| formula | case | method | remark | result |
|---|---|---|---|---|
| amorphous SiO2 with 4.1 OH per nm² | reaction O-H* + Ru(acac)3 → O-Ru(acac)2* + Hacac (Ru(acac)3 = tris(acetylacetonato)ruthenium) at a full inhibitor layer of bis(dimethylamino)dimethylsilane (bound by SiMe2(NMe2)2 + H* → SiC4H12N* + C2H7N; 2.1 per nm²), less one molecule per cell,, 1.45 nm² cell, gas at 10 Pa | transition-state theory on rev-vdW-DF2//r2SCAN+rVV10 | not checked against measurements; one patch of a glass that a learned potential made; the reference layer relaxed to a lower form; the slab has a lower form; with estimated vibrations | log10 of the net rate per site in s⁻¹, ignoring competing reactions (150 °C) -8.7 |
| clean (110) surface of tungsten | reaction [C8H17S]* + Hf(NMe2)4 → NMe2* + [C8H17S]Hf(NMe2)3 (Hf(NMe2)4 = tetrakis(dimethylamido)hafnium) at a full inhibitor layer of 1-octanethiol (bound by OctSH → C8H17S* + ½ H2; 6.1 per nm²), less one molecule per cell,, at a gas pressure of 10 Pa, in a 1.48 nm² simulation cell | transition-state theory on rev-vdW-DF2//r2SCAN+rVV10 | not checked against measurements; an inhibitor lifts off the surface, over an unknown barrier; from a constrained structure, not a true saddle; the final products' energy is unknown; with estimated vibrations | log10 of the net rate per site in s⁻¹, ignoring competing reactions (150 °C) -79.9; log10 of the net rate per site in s⁻¹, ignoring competing reactions (250 °C) -65.9; log10 of the net rate per site in s⁻¹, ignoring competing reactions (350 °C) -56.4 |
| clean (0001) surface of ruthenium | reaction C7H15F3NSi* → CH2* + C6H13F3NSi* at a full inhibitor layer of (dimethylamino)dimethyl(3,3,3-trifluoropropyl)silane (bound by SiMe2(C2H4CF3)(NMe2) → SiC7H15NF3* + ½ H2; 1.9 per nm²), 1.57 nm² periodic slab model | transition-state theory on r2SCAN+rVV10 | this method missed its lab check on layers' densities and losses; faster ways of decomposing weren't searched; the product can fall back, so it assumes a further step that takes 1 s; the products may lie far above their lowest places; with estimated vibrations | log10 of the net rate per site in s⁻¹, ignoring competing reactions (150 °C) 4.9; log10 of the net rate per site in s⁻¹, ignoring competing reactions (250 °C) 3.8; log10 of the net rate per site in s⁻¹, ignoring competing reactions (350 °C) 3.1; log10 of the net rate per site in s⁻¹, ignoring competing reactions (450 °C) 2.5 |
| clean (111) surface of copper | reaction MoO2(acac)2 → MoO(acac)2* + O* (MoO2(acac)2 = bis(acetylacetonato)dioxomolybdenum), at a gas pressure of 10 Pa, in a 1.48 nm² simulation cell | transition-state theory on optB88-vdW//r2SCAN+rVV10 | r2SCAN+rVV10 missed its lab check on sticking probabilities; the path was followed in a higher electronic state; the product can fall back, so it assumes a further step that takes 1 s; with estimated vibrations | log10 of the net rate per site in s⁻¹, ignoring competing reactions (150 °C) -12.4; log10 of the net rate per site in s⁻¹, ignoring competing reactions (250 °C) -10.7; log10 of the net rate per site in s⁻¹, ignoring competing reactions (350 °C) -11.5; log10 of the net rate per site in s⁻¹, ignoring competing reactions (450 °C) -12.2 |
| a-HfO2 with an OH site density of 6.7 sites/nm² | dimethylbis(methylcyclopentadienyl)hafnium adsorbed on a full inhibitor layer of acetylacetone (enol) (bound by Hacac + OH* → C5H7O2* + H2O; 3.3 per nm²), less one molecule per cell,, 1.19 nm² periodic slab model | transition-state theory on ωB97M-V//r2SCAN+rVV10 | not checked against measurements; one patch of a glass that a learned potential made; with estimated vibrations | Arrhenius activation energy of molecular desorption (250 °C) 0.70 eV; log10 of the rate constant of molecular desorption in s⁻¹ (150 °C) 10.0; log10 of the rate constant of molecular desorption in s⁻¹ (250 °C) 11.6; log10 of the rate constant of molecular desorption in s⁻¹ (350 °C) 12.7 |
| pristine TiN(100) | reaction [C8H17S]* + Ru(tmm)(CO)3 → [C8H17S]Ru(tmm)(CO)2* + CO (Ru(tmm)(CO)3 = tricarbonyl(trimethylenemethane)ruthenium) at a full inhibitor layer of 1-octanethiol (bound by OctSH → C8H17S* + ½ H2; 5.6 per nm²), at a gas pressure of 10 Pa, in a 1.78 nm² simulation cell | transition-state theory on optB88-vdW//r2SCAN+rVV10 | not checked against measurements; a structure isn't fully relaxed; from a constrained structure, not a true saddle; with estimated vibrations | log10 of the rate constant of the reaction from the adsorbed state in s⁻¹ (250 °C) -103.0 |
| β-Si3N4(0001) with 6.0 OH and 6.0 NH per nm², carrying the product of O-H* + Ru(PhEt)(Et-chd) → O-Ru(PhEt)(Et-chd·H)* | H2 adsorbed, 1.50 nm² periodic slab model | optB88-vdW//r2SCAN+rVV10 | not checked against measurements; the slab has a lower form | molecular adsorption energy (negative if bound) -0.13 eV |